1. NiAl(110) (clean surface), surface Al atom (bonded to 6 Ni and 4 Al, and to Ni of the adsorbate; level with the adsorbate-free surface's top heavy atom; one of 2 alike) beside intact adsorbed Ni(CO)4, adsorbed at an areal density of 1.08/nm²: r²SCAN+rVV10 (remark: partly dissociated, with a bond stretched by over 18%; at best metastable, as a reacted form is lower) smallest bonded Al–Ni distance 2.47 Å, maximum Al–Ni bond length 2.62 Å, d$_{min}$(Al–Al) 2.84 Å, longest Al–Al bond length 2.96 Å, bond length between surface Al and adsorbate Ni 2.68 Å